DFT results

Formula, Symmetry, System, Method, Remark, A_iso(⁶⁹Ga) [MHz], "b(⁶⁹Ga) (axial hf term, A∥ = a + 2b) [MHz]"
beta-Ga2O3, C2/m, "Ca_{Ga}-V_{O} pair, charge +2, spin 1/2, on the Ga site with 4 O at a mean 1.84 Å and the O site with 3 Ga at a mean 1.91 Å, about C1 symmetry, nucleus: Ga with 4 O at 1.82 to 1.85 Å, 3.33 Å from the atom with the most spin", PBEsol on HSE06 geometries, the isotropic part lacks core polarization, -21.6, 0.69
wurtzite GaN, P63mc, "Li_{Ga}-Li_{i} pair, charge +1, spin 1, about Cs symmetry, nucleus: Ga with 4 N at 1.91 to 2.00 Å and 1 Li at 2.48 Å, 2.0 Å from the atom with the most spin", DD-PBE0 on HSE06 geometries, the isotropic part lacks core polarization, -45.1, 1.45
zinc-blende GaAs, F-43m, "W on Ga's site, charge +1, spin 1, about Td symmetry, nucleus: Ga with 4 As at 2.45 to 2.49 Å, 4.04 Å from the atom with the most spin, mean of 12 alike", r2SCAN on HSE06 geometries, the isotropic part lacks core polarization; in a test radical the isotropic part was over 25% off the all-electron value, 56.2, 3.48